Calculated properties

Compound & Space group & Functional & Rashba character of the spin texture around the conduction band minimum in HSE06 [%] & Valley splitting at the valence band maximum (HSE06) [meV] & HSE06 lowest direct band gap minus fundamental band gap, both including spin–orbit coupling [eV] \\
\hline
BiBa3P & No. 14 & HSE06 with spin-orbit coupling & 0.00 & 0.000 & 0.16 \\
Cd3Te2Se & No. 9 & HSE06 with spin-orbit coupling & 0.00 & 0.000 & 0.00 \\
CaBi2O7B2 & No. 62 & HSE06 with spin-orbit coupling & 0.00 & 0.000 & 0.00 \\
Cd5SeS4 & No. 160 & HSE06 with spin-orbit coupling & 0.00 & 0.000 & 0.00 \\